DFT results

elementary step *MoOCl₄ + *AlH₃ → *AlH₃Cl + *MoOCl₃ on the Mo(110) surface
functional: rev-vdW-DF2
remark: this method missed its lab check; the barrier may be far too high, as the path may not begin at the reactant's lowest pose; only an estimate, as no saddle converged
ΔE‡ from the separately adsorbed reactants: 0.69 eV

surface reaction CH₂CHCHCH(ads) + O(ads) → CH₂CHCHC(ads) + OH(ads) on Rh(111)
functional: optB88-vdW//rev-vdW-DF2
remark: the same calculation in rev-vdW-DF2 missed its lab check
ΔE‡ from the separately adsorbed reactants: 1.37 eV

the reaction Al(CH3)2* + TiCl4* → Al(CH3)2Cl* + TiCl3* on Al-terminated γ-TiAl(110)
functional: r2SCAN+rVV10//rev-vdW-DF2
remark: the same calculation in rev-vdW-DF2 missed its lab check; the energy of spin polarization is rev-vdW-DF2's; only an estimate, as no saddle converged; the slab's lower magnetic state isn't used
ΔE‡ from the separately adsorbed reactants: 0.37 eV

surface reaction CCH₂CH₂C(ads) + O(ads) → CCH₂CHC(ads) + OH(ads) on Ir(211)
functional: rev-vdW-DF2
remark: this method missed its lab check
ΔE‡ from the separately adsorbed reactants: 1.32 eV

elementary step *RuCl₂(CO)₃ + *SiH₃ → *RuCl(CO)₃ + *SiH₃Cl on the Ru(0001) surface
functional: rev-vdW-DF2
remark: this method missed its lab check; only an estimate, as no saddle converged; a reactant or product has no intact minimum
ΔE‡ from the separately adsorbed reactants: 0.90 eV

the reaction H2* + Cl* → HCl* + H* on Co/Si-terminated CoSi2(110)
functional: rev-vdW-DF2
remark: this method missed its lab check
ΔE‡ from the separately adsorbed reactants: 1.17 eV

CuCl* + Si* -> Cu* + SiCl* on copper(111)
functional: RPBE//rev-vdW-DF2
remark: the saddle is only one stage's, and another may be higher; a lower minimum lies just before the saddle; DFT didn't follow the whole path; the top lies below the separated reactants or products
ΔE‡ from the separately adsorbed reactants: -0.33 eV

reaction of adsorbed H₂O with adsorbed O to give 2 adsorbed OH on Co(0001)
functional: RPBE//rev-vdW-DF2
remark: a lower minimum lies just before the saddle
ΔE‡ from the separately adsorbed reactants: 0.40 eV

the reaction CH3N(CH2)CH3* + O* → CH3N(CH)CH3* + OH* on W(110)
functional: r2SCAN+rVV10//rev-vdW-DF2
remark: the same calculation in rev-vdW-DF2 missed its lab check
ΔE‡ from the separately adsorbed reactants: 1.42 eV

surface reaction CHC(ads) + O(ads) → C2(ads) + OH(ads) on Pt(111)
functional: RPBE//rev-vdW-DF2
ΔE‡ from the separately adsorbed reactants: 1.44 eV

the reaction NiCl2* + H* → NiCl* + HCl* on Al/Ni-terminated NiAl(110)
functional: RPBE//rev-vdW-DF2
ΔE‡ from the separately adsorbed reactants: 1.18 eV

the reaction Ni(acac)2* + O* → Ni(CH3C(O)CHC(CH2)O)(acac)* + OH* on Ni(111), acac: acetylacetonate
functional: optB88-vdW//rev-vdW-DF2
remark: the same calculation in rev-vdW-DF2 missed its lab check; the barrier may be too low, as DFT didn't follow the whole path
ΔE‡ from the separately adsorbed reactants: 0.79 eV

elementary step MoH₂(ads) + H(ads) → MoH(ads) + H₂(ads) on the Si-terminated (110) surface of Mo₃Si
functional: r2SCAN+rVV10//rev-vdW-DF2
remark: the same calculation in rev-vdW-DF2 missed its lab check
ΔE‡ from the separately adsorbed reactants: 0.30 eV

the reaction Ni(Cp)* + H* → Ni* + CpH* on Si-terminated NiSi2(111)
functional: RPBE//rev-vdW-DF2
remark: the saddle is only one stage's, and another may be higher; DFT didn't follow the whole path
ΔE‡ from the separately adsorbed reactants: 1.41 eV

reaction Co(tmeda)Cl* + AlH(CH3)2Cl* → Co(tmeda)(CH3)Cl* + AlH(CH3)Cl* on Al/Co-terminated CoAl(110), tmeda: tetramethylethylenediamine
functional: r2SCAN+rVV10//rev-vdW-DF2
remark: the same calculation in rev-vdW-DF2 missed its lab check; the energy of spin polarization is rev-vdW-DF2's; may be too high, as its change with spin is borrowed; only an estimate, as no saddle converged; the slab's lower magnetic state isn't used
ΔE‡ from the separately adsorbed reactants: 1.16 eV

reaction between surface-bound Ta(NH₂)Cl and one hydrogen adatom to give Ta(NH₂) and HCl, both adsorbed, on the N-terminated (10-11) face of epsilon-phase TaN
functional: optB88-vdW//rev-vdW-DF2
remark: the same calculation in rev-vdW-DF2 missed its lab check; freeing the products takes more than this barrier; only an estimate, as no saddle converged; a reactant or product has no intact minimum
ΔE‡ from the separately adsorbed reactants: 3.02 eV

TaF₅ + AlH₃ → AlH₃F + TaF₄ reaction with all species adsorbed on Al-terminated Al₃Ta(110)
functional: RPBE//rev-vdW-DF2
ΔE‡ from the separately adsorbed reactants: 0.34 eV